First-principles data

RPBE gives Mg_Co in CoSi in P2_13, No. 198 (remark: not checked against measurements; may not be converged with the cell's size) an E_f − E_f,min for Mg sites, Co-rich limit bounded by zero native defect formation energy of 2.91 eV, an E_f − E_f,min for Mg sites, Si-rich limit bounded by zero native defect formation energy of 0.00 eV and a relative formation energy of Mg (most stable site = 0) at chemical potentials midway between the two limits of 1.19 eV. DFT-r2SCAN gives Mg_Rh in AlRh in Pm-3m, No. 221 (remark: not checked against measurements) an E_f − E_f,min for Mg sites, Rh-rich limit bounded by zero native defect formation energy of 4.12 eV, an E_f − E_f,min for Mg sites, Al-rich limit bounded by zero native defect formation energy of 0.85 eV and a relative formation energy of Mg (most stable site = 0) at chemical potentials midway between the two limits of 2.48 eV. RPBE gives Mg on Al's site in Al3Zr in I4/mmm (the 4d Al site, D023 structure) (remark: not checked against measurements) an E_f − E_f,min for Mg sites, Al-rich limit bounded by zero native defect formation energy of 0.93 eV, an E_f − E_f,min for Mg sites, Zr-rich limit bounded by zero native defect formation energy of 0.00 eV and a relative formation energy of Mg (most stable site = 0) at chemical potentials midway between the two limits of 0.00 eV. DFT-r2SCAN predicts that Mg_Al in AlRu in Pm-3m, No. 221 (remark: not checked against measurements) has an E_f − E_f,min for Mg sites, Ru-rich limit bounded by zero native defect formation energy of 0.00 eV, an E_f − E_f,min for Mg sites, Al-rich limit bounded by zero native defect formation energy of 1.21 eV and a relative formation energy of Mg (most stable site = 0) at chemical potentials midway between the two limits of 0.26 eV.